Ti-substituted Pca2₁ ZrO2, 6.25% of cation sites, (001)-oriented film, ε = -2% (biaxial), one Zr30Ti2O64 special quasirandom structure, monodomain, x1 along the long cell axis, x3 along P referenced to fluorite | r2SCAN (remark: not checked against measurements) | piezoelectric constant e33 -0.93 C/m² | piezoelectric constant e31 -1.59 C/m² | piezoelectric constant e32 -2.27 C/m² | piezoelectric constant e15 -0.21 C/m² | piezoelectric constant e24 0.89 C/m²
GaN (wurtzite), B content 8.33% of cation sites, fully relaxed, single Ga44B4N48 SQS, single domain | PBEsol (remark: not checked against measurements) | piezoelectric constant e33 0.62 C/m² | piezoelectric constant e31 -0.39 C/m² | piezoelectric constant e15 -0.26 C/m² | piezoelectric constant e31,f of a clamped film -0.54 C/m²
ZrO2 in the polar orthorhombic Pca2₁ phase with Sr on 6.25% of the cation sublattice, layered by filling adjacent cation planes ⊥ b in turn, and charge-compensating vacancies on 3.12% of O sites, no applied stress, Zr30Sr2O62 model cell, single-domain crystal, axis convention: 1 the longest axis, 3 parallel to P on the fluorite-referenced branch | LDA (remark: not checked against measurements) | piezoelectric constant e33 -1.23 C/m² | piezoelectric constant e31 -0.87 C/m² | piezoelectric constant e32 -1.38 C/m² | piezoelectric constant e15 -0.20 C/m² | piezoelectric constant e24 0.66 C/m²
Ca-doped wurtzite GaN with 12.5% cation substitution and compensating N vacancies on 4.17% of N sites, fully relaxed, single Ga42Ca6N46 SQS, single domain | HSE06 (remark: not checked against measurements) | piezoelectric constant e33 1.41 C/m² | piezoelectric constant e31 -0.65 C/m² | piezoelectric constant e15 -0.35 C/m² | piezoelectric constant e31,f of a clamped film -1.14 C/m²
polar Pca2₁ HfO2 containing Nd on 12.5% of cation sites together with compensating O-site vacancies on 3.12% of O sites, at zero stress, single quasirandom Hf28Nd4O62 supercell without domain walls, tensor axes: 1 long axis, 3 along P (P = 0 in fluorite) | r2SCAN (remark: not checked against measurements; the polar phase is strongly distorted) | piezoelectric constant e33 -0.45 C/m² | piezoelectric constant e31 -0.52 C/m² | piezoelectric constant e32 -0.65 C/m² | piezoelectric constant e15 0.12 C/m² | piezoelectric constant e24 0.67 C/m²
HfO2:(Lu,Nb) in the polar Pca2₁ phase, on 3.12% and 3.12% of cation sites respectively, at zero stress, single quasirandom Hf30LuNbO64 supercell without domain walls, tensor axes: 1 long axis, 3 along P (P = 0 in fluorite) | HSE06 (remark: not checked against measurements) | piezoelectric constant e33 -1.31 C/m² | piezoelectric constant e31 -2.03 C/m² | piezoelectric constant e32 -1.46 C/m² | piezoelectric constant e15 -0.33 C/m² | piezoelectric constant e24 0.57 C/m²
polar Pca2₁ Hf0.5Zr0.5O2 containing Er on 6.25% of cation sites together with compensating O-site vacancies on 1.56% of O sites, at zero stress, single quasirandom Hf15Zr15Er2O63 supercell without domain walls, tensor axes: 1 long axis, 3 along P (P = 0 in fluorite) | r2SCAN (remark: not checked against measurements) | piezoelectric constant e33 -1.23 C/m² | piezoelectric constant e31 -1.52 C/m² | piezoelectric constant e32 -1.54 C/m² | piezoelectric constant e15 -0.24 C/m² | piezoelectric constant e24 0.65 C/m²
wurtzite AlN with 12.5% Zn and 12.5% Si on the cation sublattice, fully relaxed, single Al36Zn6Si6N48 SQS, single domain | r2SCAN (remark: not checked against measurements) | piezoelectric constant e33 1.22 C/m² | piezoelectric constant e31 -0.53 C/m² | piezoelectric constant e15 -0.30 C/m² | piezoelectric constant e31,f of a clamped film -0.86 C/m²
wurtzite AlN with 8.33% Zn and 8.33% Hf on the cation sublattice, (0001) monodomain film, in-plane biaxial strain -2%, a single quasi-random Al40Zn4Hf4N48 configuration | r2SCAN (remark: not checked against measurements) | piezoelectric constant e33 1.35 C/m² | piezoelectric constant e31 -0.76 C/m² | piezoelectric constant e15 -0.45 C/m² | piezoelectric constant e31,f of a clamped film -1.19 C/m²
Ge-substituted Pca2₁ Hf0.5Zr0.5O2, 6.25% of cation sites, (111)-oriented film, ε = 0% (biaxial), one Hf15Zr15Ge2O64 special quasirandom structure, monodomain, x1 along the long cell axis, x3 along P referenced to fluorite | LDA (remark: not checked against measurements) | piezoelectric constant e33 -1.84 C/m² | piezoelectric constant e31 -1.86 C/m² | piezoelectric constant e32 -1.76 C/m² | piezoelectric constant e15 -0.31 C/m² | piezoelectric constant e24 0.85 C/m²
N-doped Pca2₁ HfO2 with N substituting on 3.12% of the anion sublattice and compensating O vacancies on 1.56% of O sites, film orientation: (111), biaxial strain: +2%, cell: Hf32O61N2, single domain, long axis: 1, polarization direction (fluorite reference): 3 | PBEsol (remark: not checked against measurements) | piezoelectric constant e33 -1.15 C/m² | piezoelectric constant e31 -2.24 C/m² | piezoelectric constant e32 -1.49 C/m² | piezoelectric constant e15 -0.40 C/m² | piezoelectric constant e24 0.62 C/m²
Pca21-phase ZrO2 doped with 6.25% Al and 3.12% Ce (cation-site basis) and containing 1.56% compensating O vacancies (O-site basis), at zero stress, single quasirandom Zr29Al2CeO63 supercell without domain walls, tensor axes: 1 long axis, 3 along P (P = 0 in fluorite) | r2SCAN (remark: not checked against measurements) | piezoelectric constant e33 -1.54 C/m² | piezoelectric constant e31 -1.54 C/m² | piezoelectric constant e32 -1.72 C/m² | piezoelectric constant e15 -0.17 C/m² | piezoelectric constant e24 0.86 C/m²
wurtzite-structure AlN with 6.25% anion-site occupancy by oxygen and 2.08% charge-compensating metal-site vacancies, relaxed lattice, Al47N45O3 simulation cell, single ferroelectric domain | r2SCAN (remark: not checked against measurements) | piezoelectric constant e33 1.43 C/m² | piezoelectric constant e31 -0.62 C/m² | piezoelectric constant e15 -0.31 C/m² | piezoelectric constant e31,f of a clamped film -1.03 C/m²
wurtzite Al0.67Sc0.33N with Zn on 2.08% of the cation sites and Si on 2.08% of the cation sites, stress-free, one quasi-random Al30Sc16SiZnN48 cell, single domain | HSE06 (remark: not checked against measurements) | piezoelectric constant e33 2.54 C/m² | piezoelectric constant e31 -0.71 C/m² | piezoelectric constant e15 -0.24 C/m² | piezoelectric constant e31,f of a clamped film -2.33 C/m²
wurtzite ZnO with 4.17% Na and 4.17% Ga on the cation sublattice, fully relaxed, single Zn44Na2Ga2O48 SQS, single domain | HSE06 (remark: not checked against measurements) | piezoelectric constant e33 1.14 C/m² | piezoelectric constant e31 -0.54 C/m² | piezoelectric constant e15 -0.42 C/m² | piezoelectric constant e31,f of a clamped film -1.09 C/m²
wurtzite GaN with 8.33% Zn and 8.33% Zr on the cation sublattice, fully relaxed, single Ga40Zn4Zr4N48 SQS, single domain | LDA (remark: not checked against measurements) | piezoelectric constant e33 1.27 C/m² | piezoelectric constant e31 -0.55 C/m² | piezoelectric constant e15 -0.32 C/m² | piezoelectric constant e31,f of a clamped film -0.97 C/m²
HfO2:(Al,Ta) in the polar Pca2₁ phase, on 6.25% and 6.25% of cation sites respectively, (001)-oriented film, ε = -2% (biaxial), one Hf28Al2Ta2O64 special quasirandom structure, monodomain, x1 along the long cell axis, x3 along P referenced to fluorite | r2SCAN (remark: not checked against measurements) | piezoelectric constant e33 -0.70 C/m² | piezoelectric constant e31 -1.49 C/m² | piezoelectric constant e32 -1.53 C/m² | piezoelectric constant e15 -0.22 C/m² | piezoelectric constant e24 0.67 C/m²
wurtzite GaN with 16.7% Mg and 8.33% Nb on the cation sublattice, fully relaxed, single Ga36Mg8Nb4N48 SQS, single domain | LDA (remark: not checked against measurements) | piezoelectric constant e33 1.15 C/m² | piezoelectric constant e31 -0.44 C/m² | piezoelectric constant e15 -0.29 C/m² | piezoelectric constant e31,f of a clamped film -0.83 C/m²
GaN (wurtzite), Gd content 33.3% of cation sites, (0001) monodomain film, in-plane biaxial strain +2%, a single quasi-random Ga32Gd16N48 configuration | PBEsol (remark: not checked against measurements) | piezoelectric constant e33 2.00 C/m² | piezoelectric constant e31 -0.53 C/m² | piezoelectric constant e15 -0.22 C/m² | piezoelectric constant e31,f of a clamped film -1.58 C/m²
In-substituted wurtzite AlN (25% of all cation sites) with neighboring c-plane cation layers filled one by one, relaxed lattice, Al36In12N48 simulation cell, single ferroelectric domain | PBEsol (remark: not checked against measurements) | piezoelectric constant e33 1.22 C/m² | piezoelectric constant e31 -0.53 C/m² | piezoelectric constant e15 -0.42 C/m² | piezoelectric constant e31,f of a clamped film -0.89 C/m²
ZnO (wurtzite), Be content 8.33% of cation sites, (0001) monodomain film, in-plane biaxial strain -2%, a single quasi-random Zn44Be4O48 configuration | r2SCAN+rVV10 (remark: not checked against measurements) | piezoelectric constant e33 1.04 C/m² | piezoelectric constant e31 -0.79 C/m² | piezoelectric constant e15 -0.60 C/m² | piezoelectric constant e31,f of a clamped film -1.27 C/m²
polar orthorhombic (Pca21) Hf0.5Zr0.5O2 with Mg on 3.12% of the cation sites and compensating vacancies on 1.56% of the O sites, (111) film at -1% biaxial strain, one quasi-random Zr16Hf15MgO63 cell, single domain, axis 1 the long one and 3 along the polarization as counted from fluorite | PBEsol (remark: not checked against measurements) | piezoelectric constant e33 -1.45 C/m² | piezoelectric constant e31 -1.18 C/m² | piezoelectric constant e32 -1.52 C/m² | piezoelectric constant e15 -0.19 C/m² | piezoelectric constant e24 0.72 C/m²
polar Pca2₁ HfO2 containing Lu on 6.25% of cation sites together with compensating O-site vacancies on 1.56% of O sites, (001)-oriented film, ε = 0% (biaxial), one Hf30Lu2O63 special quasirandom structure, monodomain, x1 along the long cell axis, x3 along P referenced to fluorite | LDA (remark: not checked against measurements) | piezoelectric constant e33 -1.34 C/m² | piezoelectric constant e31 -1.03 C/m² | piezoelectric constant e32 -1.26 C/m² | piezoelectric constant e15 -0.11 C/m² | piezoelectric constant e24 0.68 C/m²
wurtzite AlN with 8.33% Mg and 8.33% Zr on the cation sublattice, (0001) monodomain film, in-plane biaxial strain -1%, a single quasi-random Al40Mg4Zr4N48 configuration | r2SCAN+rVV10 (remark: not checked against measurements) | piezoelectric constant e33 1.69 C/m² | piezoelectric constant e31 -0.72 C/m² | piezoelectric constant e15 -0.41 C/m² | piezoelectric constant e31,f of a clamped film -1.32 C/m²
wurtzite AlN with 16.7% Zn and 16.7% Si on the cation sublattice, fully relaxed, single Al32Zn8Si8N48 SQS, single domain | PBEsol (remark: not checked against measurements) | piezoelectric constant e33 1.26 C/m² | piezoelectric constant e31 -0.56 C/m² | piezoelectric constant e15 -0.34 C/m² | piezoelectric constant e31,f of a clamped film -0.92 C/m²
polar Pca2₁ ZrO2 containing Pb on 6.25% of cation sites together with compensating O-site vacancies on 3.12% of O sites, at zero stress, single quasirandom Zr30Pb2O62 supercell without domain walls, tensor axes: 1 long axis, 3 along P (P = 0 in fluorite) | r2SCAN (remark: not checked against measurements) | piezoelectric constant e33 -1.25 C/m² | piezoelectric constant e31 -1.89 C/m² | piezoelectric constant e32 -2.02 C/m² | piezoelectric constant e15 -0.30 C/m² | piezoelectric constant e24 0.66 C/m²
AlN (wurtzite), Gd content 16.7% of cation sites, (0001) monodomain film, in-plane biaxial strain 0%, a single quasi-random Al40Gd8N48 configuration | r2SCAN+rVV10 (remark: not checked against measurements) | piezoelectric constant e33 1.58 C/m² | piezoelectric constant e31 -0.69 C/m² | piezoelectric constant e15 -0.41 C/m² | piezoelectric constant e31,f of a clamped film -1.29 C/m²
Al0.67Sc0.33N (wurtzite), B content 2.08% of cation sites, fully relaxed, single Al31Sc16BN48 SQS, single domain | r2SCAN+rVV10 (remark: not checked against measurements) | piezoelectric constant e33 2.67 C/m² | piezoelectric constant e31 -0.76 C/m² | piezoelectric constant e15 -0.24 C/m² | piezoelectric constant e31,f of a clamped film -2.49 C/m²
polar Pca2₁ ZrO2 containing Be on 6.25% of cation sites together with compensating O-site vacancies on 3.12% of O sites, at zero stress, single quasirandom Zr30Be2O62 supercell without domain walls, tensor axes: 1 long axis, 3 along P (P = 0 in fluorite) | LDA (remark: not checked against measurements) | piezoelectric constant e33 -1.06 C/m² | piezoelectric constant e31 -0.71 C/m² | piezoelectric constant e32 -1.18 C/m² | piezoelectric constant e15 -0.08 C/m² | piezoelectric constant e24 0.63 C/m²
polar Pca2₁ ZrO2 containing Al on 6.25% of cation sites together with compensating O-site vacancies on 1.56% of O sites, (111)-oriented film, ε = +1% (biaxial), one Zr30Al2O63 special quasirandom structure, monodomain, x1 along the long cell axis, x3 along P referenced to fluorite | r2SCAN (remark: not checked against measurements) | piezoelectric constant e33 -1.10 C/m² | piezoelectric constant e31 -1.88 C/m² | piezoelectric constant e32 -1.90 C/m² | piezoelectric constant e15 -0.33 C/m² | piezoelectric constant e24 1.12 C/m²
polar Pca2₁ HfO2 containing Gd on 6.25% of cation sites together with compensating O-site vacancies on 1.56% of O sites, (001)-oriented film, ε = +1% (biaxial), one Hf30Gd2O63 special quasirandom structure, monodomain, x1 along the long cell axis, x3 along P referenced to fluorite | r2SCAN+rVV10 (remark: not checked against measurements) | piezoelectric constant e33 -1.69 C/m² | piezoelectric constant e31 -1.96 C/m² | piezoelectric constant e32 -1.54 C/m² | piezoelectric constant e15 -0.36 C/m² | piezoelectric constant e24 0.52 C/m²
polar Pca2₁ Hf0.5Zr0.5O2 containing Sc on 6.25% of cation sites together with compensating O-site vacancies on 1.56% of O sites, (111)-oriented film, ε = -2% (biaxial), one Hf15Zr15Sc2O63 special quasirandom structure, monodomain, x1 along the long cell axis, x3 along P referenced to fluorite | PBEsol (remark: not checked against measurements) | piezoelectric constant e33 -1.59 C/m² | piezoelectric constant e31 -0.83 C/m² | piezoelectric constant e32 -1.53 C/m² | piezoelectric constant e15 -0.10 C/m² | piezoelectric constant e24 0.76 C/m²